Simulation summary

rev-vdW-DF2 predicts that the reaction Ru(acac)2(CO)2(g) + AlCl3(g) + 7/2 H2(g) → RuAl(s) + CH3CCC(CH3)O(g) + CH3CHO(g) + CH3CCH(g) + 2 CO(g) + 3 HCl(g) + 2 H2O(g) (acac: acetylacetonate) (remark: this method missed its lab check, putting depositions too far uphill) has an electronic reaction energy of 7.68 eV, a reaction free energy with each gas at 1 bar (200 °C) of 3.69 eV, a reaction free energy with each gas at 1 bar (300 °C) of 2.88 eV and a reaction free energy with each gas at 1 bar (400 °C) of 2.07 eV.
r2SCAN+rVV10 predicts that a Si dangling bond with two Si and one O back-bonds near the SiO<sub>2</sub>/Si(001) interface (model 3) (0.7 Å into the Si from interface 2, total charge 0, reaction: Si-H + H′2 → Si-H′ + HH′) (remark: one path at one site in one model; the same calculation in HSE06 missed its lab check) has an energy of the initial state relative to the neutral passivated site alone and H2 in the gas of 0.64 eV and an energy of the transition state relative to the neutral passivated site alone and H2 in the gas of 2.10 eV.
RPBE ΔSCF on r2SCAN+rVV10 geometries gives a Si atom (bonded to C and 3 Cl) of intact adsorbed SiMeCl3 on clean Mo(110) (coverage 0.89 per nm²) (remark: its lab check passed, but had no case like this; at best metastable, as a reacted form is lower) a core-level Si 2p3/2 binding energy (from the Fermi level, calibrated to one measured line) of 102.79 eV.
HSE06 ΔSCF on r2SCAN+rVV10 geometries gives an N atom (in C8H26HfN4; bonded to 2 C and Hf; one of 2 alike) of reacted Hf(NMe2)4 (turned into C8H26HfN4 (with H2 from the slab, on O)) on a-Ta<sub>2</sub>O<sub>5</sub> (4.7 OH/nm²) (coverage 0.79 per nm²) (remark: not checked against measurements; one small patch, and a learned potential made the glass; the surface is metastable, as it has a lower form; other products may be lower) a core-level N 1s binding-energy shift (relative to N bonded to 2 C and Hf in gaseous Hf(NMe2)4) of -0.23 eV.
DD-r2SCAN + one-dimensional multiphonon theory with HSE06 coupling predicts that the v<sub>N</sub>–B<sub>Si</sub> center in beta-silicon nitride (on the N site with 3 Si neighbours at a mean 1.73 Å, net spin 0 μB at charge +2 and 1 μB at charge +1) (remark: one charge is never the lowest (negative U); from an extrapolated curve; other routes probably dominate; such values missed their lab check badly, and real capture can be far faster) has a direct multiphonon capture cross-section at 300 K (electron capture at charge +2) of 3e-23 cm².
r2SCAN+rVV10 predicts that a shorted capacitor of wurtzite Al0.67Sc0.33N (0001) on Pt(111) and under W(110) (8 cation planes thick, ordered alloy with zigzag chains of the rarer cation, fcc Pt and bcc W strained to fit the film, abrupt single-domain model, polarized away from the top interface) (remark: the same calculation in HSE06 missed its lab check; an electrode reconstructed) has an electron barrier (interface that the polarization points away from) of 1.02 eV, an electron barrier (interface that the polarization points toward) of 2.22 eV, a hole barrier (interface that the polarization points away from) of 2.39 eV and a hole barrier (interface that the polarization points toward) of 1.18 eV.
GGA-PBEsol predicts that the band of the symmetric Si-C stretch of CH3 bonded to Si (one mode per cell) at the reacting site after the step SiMe3* → SiMe2* + Me* (earlier: SiMe3(NMe2) dissociates at its bond to NMe2) on clean Al(111) (1.1 nm² cell) (remark: not checked against measurements; the product may have lower forms) has an infrared intensity (per cell, field normal to the surface) of 3.2 km/mol.
GGA-PBEsol gives the band of the bend of CH bonded to two C and Ru (mixed with the C-C stretch of CH bonded to two C and Ru; the 3rd highest in wavenumber of 5 such; 5 modes per cell) at the reacting site after the step Ru(EtCp)2 → C14H17Ru* + H* (Ru(EtCp)2 dissociates at a C-H bond of an ethyl's CH3) on bare Ir(111) (1.0 nm² cell) (remark: such values missed their lab check in r2SCAN+rVV10; the product may have lower forms) a harmonic wavenumber (intensity-weighted mean) of 1027 cm-1.
r2SCAN ΔSCF on HSE06 geometries gives an O atom (bonded to 2 Si at 1.64 to 1.65 Å with an angle of 113°; 3.2 Å from the defect's centre; 5.2 Å into the amorphous SiO2 from the interface) at an O vacancy with added H (charge +1; 5.7 Å into the amorphous SiO2 from the interface) in a stack of amorphous InGaZnO<sub>4</sub> with an amorphous SiO<sub>2</sub> overlayer (model #2) (remark: atoms' shifts narrowly missed their lab check; one small model of the interface) a core-level O 1s binding-energy shift (relative to the same atom without the defect) of 0.77 eV.
PBEsol ΔSCF on HSE06 geometries gives an O atom (bonded to 1 H at 0.97 Å, 1 Si at 1.67 Å and 1 Ga at 2.05 Å; bonded to the added H; 1.0 Å into the amorphous SiO2 from the interface) at an N vacancy with added 2 H (charge +3; 0.3 Å into the amorphous SiO2 from the interface) in a stack of SiO<sub>2</sub>-covered GaN(1-100) (remark: atoms' shifts narrowly missed their lab check; one small model of the interface; atoms move off their sites; the passivant doesn't stay bonded at the defect; a lower structure may be missing) a core-level O 1s binding-energy shift (relative to the mean line inside the amorphous SiO2 without the defect) of 2.97 eV, an initial-state part of the O 1s shift (relative to the mean line inside the amorphous SiO2 without the defect) of 3.55 eV and a final-state (screening) part of the O 1s shift (relative to the mean line inside the amorphous SiO2 without the defect) of -0.58 eV.
harmonic transition-state theory on optB88-vdW//rev-vdW-DF2 gives the reaction Hf(CH3)* → Hf(CH2)* + H* on Si-terminated HfSi(210) (axes b < c < a) (remark: the same calculation in rev-vdW-DF2 missed its lab check on barriers) a log10 of the forward rate constant in s⁻¹ (200 °C) of 3.1, a log10 of the forward rate constant in s⁻¹ (300 °C) of 4.8, a log10 of the forward rate constant in s⁻¹ (400 °C) of 6.0 and a log10 of the backward rate constant in s⁻¹ (300 °C, per site at unit coverages) of 7.9.
optB86b-vdW on r2SCAN geometries predicts that Ir migration by the vacancy mechanism in TiB2 in P6/mmm (on Ti's site, paired with a vacancy of Ti) (remark: the same calculation in r2SCAN missed its lab check; may not be converged with the cell's size) has an activation energy of diffusion at a fixed vacancy concentration of 4.67 eV.
PBEsol on r2SCAN geometries gives Cu<sub>Si</sub> in ruthenium monosilicide in No. 221 (remark: not checked against measurements; may not be converged with the cell's size) a solution energy (against bulk Cu and bulk Si) of 0.96 eV.
r²SCAN gives substitutional Pd on the Si site at the interstitial-type Frank partial dislocation in silicon in No. 227 (Burgers vector 1/3⟨111⟩, line along ⟨110⟩, fault plane (111), core structure: 5/7 ring, with every atom fourfold, one defect per 15.4 Å of line) (remark: this method missed its lab check) a binding energy to the dislocation (positive if they attract, charge 0) of 1.66 eV.
LAK on r2SCAN geometries predicts that an O atom (bonded to 3 Zn at 1.87 to 1.91 Å) in a-Ga-Zn-O (cation ratio Ga:Zn = 1:2) (defect-free, quenched sample 7) (remark: such values missed their lab check; a learned potential made the glass) has a quadrupole coupling C_Q of ¹⁷O of 3.35 MHz.
r2SCAN+rVV10 predicts that Cl-adsorbed ZrN(100) (θ = 9.5 Cl/nm², initially adsorbate-free surface) (0.84 nm² cell) has a mean Bader charge before the modification (surface Zr bonded to 1 Cl of the added atoms) of 1.99 e, a mean Bader charge after the modification (surface Zr bonded to 1 Cl of the added atoms) of 2.24 e, a mean length of the intact back bonds to N before the modification (surface Zr bonded to 1 Cl of the added atoms) of 2.268 Å and a mean length of the intact back bonds to N after the modification (surface Zr bonded to 1 Cl of the added atoms) of 2.307 Å.
LAK on r2SCAN geometries gives the 36 Ga atoms in a-In-Ga-O (cation ratio In:Ga = 1:1) (defect-free, quenched sample 5) (remark: such values missed their lab check; a learned potential made the glass) a mean size of the quadrupole coupling C_Q of ⁷¹Ga (over all) of 16.3 MHz, a mean size of the quadrupole coupling C_Q of ⁷¹Ga (over the 23 bonded to 4 O) of 17.4 MHz and a mean size of the quadrupole coupling C_Q of ⁷¹Ga (over the 11 bonded to 5 O) of 14.6 MHz.
r2SCAN+rVV10 on rescaled PBEsol geometries gives a (411)-oriented surface of tungsten in No. 229 (unreconstructed, vicinal to (211)) (remark: not checked against measurements) a work function of 4.16 eV. In the lab, it shows a work function of 4.4 eV (bcc, single crystal, (411) face).
r2SCAN on HSE06 geometries predicts that the Zr<sub>Al</sub>–La<sub>Al</sub> center in α-alumina (charge -1, spin 1, about C1 symmetry, nucleus: Zr with 6 O at 2.08 to 2.24 Å, part of the defect and with the most spin) (remark: hardly checked against measurements for such a metal; the orbital term is left out, and may be large; the isotropic part lacks core polarization; in a test radical the isotropic part was over 25% off the all-electron value) has an axial ⁹¹Zr hyperfine coupling b (A∥ = a + 2b) of -11.4 MHz.
r²SCAN gives Ir diffusing by the vacancy mechanism in rhodium aluminide in No. 221 (on Rh's site, paired with a vacancy of Rh) a Bader charge of Ir (in the lowest state) of -3.29 e, a magnetic moment of Ir (in the lowest state) of 0 μB, a relaxation volume (in the lowest state) of -3.7 Å³, a shortest Ir-Al distance (in the lowest state) of 2.56 Å and a shortest Ir-Rh distance (in the lowest state) of 2.97 Å.
HISS gives O<sub>i</sub> in hexagonal lanthanum oxide (net spin 0 μB at charge 0 and 1 μB at charge -1, in a metastable form at charge 0) (remark: a lower electronic state was found; one charge is never the lowest (negative U); one vibration describes it poorly; from an extrapolated curve; such values missed their lab check) a Huang Rhys factor (charge -1, from the geometry of charge 0) of 220.
HSE06 on r2SCAN geometries predicts that an O atom (bonded to 1 In, 1 Ga and 2 Zn; 3.13 Å from the defect) at an O vacancy (charge 0; the missing O was bonded to 1 Ga and 3 Zn; nearest metals Zn at 1.2 Å, Ga at 1.9 Å, Zn at 2.3 Å, Zn at 2.6 Å and Zn at 3.6 Å) in In-Ga-Zn oxide (amorphous, 2:1:2 metal atomic ratio) (remark: such values missed their lab check; a learned potential made the glass) has a quadrupole coupling C_Q of ¹⁷O of -2.67 MHz.
r2SCAN+rVV10 with PBEsol's Born charges and ε∞ predicts that perovskite (CaTiO<sub>3</sub>)_8 containing 2 Ca-site Nd and 2 Ti-site Al (one quasi-random cell, stress-free, space group Pm, pseudocubic axes a ≤ b ≤ c, single domain at 0 K and fixed strain) (remark: this method missed its lab check; the perovskite cell's tilts and polarity may come from its cation order; the cell is polar, so this may be a frozen ferroelectric's response; r2SCAN+rVV10 overestimates undoped CaTiO3's permittivity) has a permittivity between fields of ±1 MV/cm (along a) of 103, a polarization induced by 1 MV/cm (along a) of 9.01 μC/cm² and an energy density stored at 1 MV/cm (along a) of 3.56 J/cm³.
HSE06+D3(BJ) predicts that an O vacancy near the interface of amorphous SiO<sub>2</sub> on monolayer MoS<sub>2</sub> (4.0 Å into the amorphous SiO2 from interface 2, at a site bonded to 2 Si) (remark: one site in one model) has a net spin moment (charge state 0) of 0.00 μB and a shortest distance across the vacancy, Si-Si (charge state 0) of 2.43 Å.
LDA predicts that single-layer SiSe with the SnS-type structure (relaxed from a polar start) (remark: not checked against measurements; the polarization's branch is taken from another method; another form is lower than the polar one) has an in-plane 2D polarization of 372 pC/m and an effective charge of a metal atom over its polar displacement of 6.3 e.
PBEsol on HSE06 geometries gives a Si dangling bond (backed by three N) with added Br (charge 0; 2.6 Å into the amorphous Si3N4 from the interface; nearest its centre are Br at 1.1 Å, Si at 1.1 Å and N at 2.3 Å) in a stack of SiO<sub>2</sub> on the Si<sub>3</sub>N<sub>4</sub> substrate (remark: atoms' shifts narrowly missed their lab check; one small model of the interface) an initial-state Si 2p binding-energy shift caused by the defect (mean over 2 atoms 3.9 Å from the defect's centre) of 0.04 eV, an initial-state N 1s binding-energy shift caused by the defect (one atom 4.1 Å from the defect's centre) of 0.00 eV and an initial-state N 1s binding-energy shift caused by the defect (one atom 4.4 Å from the defect's centre) of 0.00 eV.
r2SCAN+rVV10 gives the reaction O-H* + TiCp(OMe)3 → O-Ti(C5H5)(OMe)2* + MeOH (first ligand exchange) on anatase TiO<sub>2</sub>(001) with a terminal hydroxyl coverage of 4.7 OH/nm² (1.28 nm² cell) (remark: not checked against measurements) an adsorption energy before reaction (negative if bound) of -1.40 eV, a reaction energy (from the separated reactants to the separated products) of -0.54 eV, a reaction energy (from the separated reactants to the separated products, at the best site found) of -0.98 eV, a reaction energy (from the separated reactants to the adsorbed products, before desorption) of -1.01 eV and a desorption energy of the gaseous product of 0.47 eV.
r²SCAN predicts that interfacial In in Mo(110)/bcc Ta(110) matched in a coincidence cell (one solute atom per 0.63 nm², matched at 9:8 surface cells, rotated by 19.5°, Ta strained by 1.1% and 1.1%) (remark: not checked against measurements; an idealized interface, with no sites tried inside the Ta; an atom of the conductor has entered the other material) has a free-surface segregation energy from a substitutional site in bulk Mo (negative if bound) (solute on the Ta fracture surface) of -1.43 eV.
r²SCAN gives the C<sub>P</sub>–C<sub>P</sub> center in cubic indium phosphide in No. 216 (charge +2, Cs symmetry, local vibrational mode: the 2nd highest of 5, in a phonon gap) (remark: its lab check passed, but had no case like this) an isotope shift of the harmonic wavenumber (¹³C in place of ¹²C at both of the defect's C) of -7.2 cm-1.
r²SCAN predicts that N on O's site next to a vacancy of La in rhombohedral LaAlO3 in R-3c (charge +1, C1 symmetry, local vibrational mode: the highest of 2 found about its light atoms) (remark: its lab check passed, but had no case like this) has an isotope shift of the harmonic wavenumber (¹⁵N in place of ¹⁴N at the defect's N) of -20.8 cm-1.
HSE gives the v<sub>In</sub>–N<sub>O</sub> center in IGZO in No. 10 (Ga and Zn ordered in rows, charge +1, spin 1/2, on the In site with 6 O at a mean 2.19 Å and the O site with 1 Ga and 3 In at a mean 2.15 Å, about C1 symmetry, nucleus: In with 6 O at 2.11 to 2.46 Å, 2.85 Å from the atom with the most spin) (remark: the isotropic part lacks core polarization) a principal ¹¹⁵In hyperfine value (smallest in size) of 64.9 MHz, a principal ¹¹⁵In hyperfine value (middle in size) of 67.0 MHz and a principal ¹¹⁵In hyperfine value (largest in size) of 78.9 MHz.
ωB97M-V/SMD//B3LYP-D4 with 12 explicit outer waters predicts that [Ca(NH<sub>2</sub>OH)(OH)(H<sub>2</sub>O)<sub>6</sub>]+ (solvent: water) (dodecahedral, singlet, ligand bound by 1 amine N, protonated at O on N; ligand, in any protonation state: hydroxylamine) has a total intrinsic atomic orbital charge on the outer waters of 0.19 e.